Computed values

Calculations on Ca2Rh3CuSb4 (space group P-4m2) with r2SCAN+SOC yield a density of states within about 0.4 eV of the Fermi energy of 0.509 states/eV per atom.
Calculations on carbon replacing phosphorus in BaV2P2 (space group I4/mmm, tetragonal) (1/10 substitution) with HSE06 yield a density of states within about 0.4 eV of the Fermi energy of 0.451 states/eV per atom.
With AM05, we obtain for YPdAu4 (space group R3m, rhombohedral) a density of states within about 0.4 eV of the Fermi energy of 0.427 states/eV per atom.
Calculations on the neutral strontium vacancy in Ba8Sr2Ca (space group P-1, triclinic) (33-site supercell) with AM05 yield a density of states within about 0.4 eV of the Fermi energy of 1.121 states/eV per atom.